First-principles data

RPBE//rev-vdW-DF2 gives splitting of HCOOH* into HCO* and OH* on the (110) face of molybdenum with preadsorbed chlorine at 5.3 × 10¹⁴ cm⁻² (cell cross-section 1.12 nm^2) (remark: the layer rearranges into a higher form than its reference, and a lower one may exist; any barrier to entering the layer is left out) a transition-state energy relative to the gas-phase reactant of 0.39 eV.

r²SCAN+rVV10//rev-vdW-DF2 gives the reaction Ru(cymene)(chd)* → Ru(cyclo[C(CH(CH3)2)CHCHC(CH2)CHCH])(chd)* + H* on Ru(0001) precovered with 0.6 cymene per nm² (1.59 nm² cell, chd: 1,3-cyclohexadiene, cymene: p-cymene) (remark: the same calculation in rev-vdW-DF2 missed its lab check on clean surfaces' barriers; any barrier to entering the layer is left out) a transition-state energy relative to the gas-phase reactant of -1.46 eV.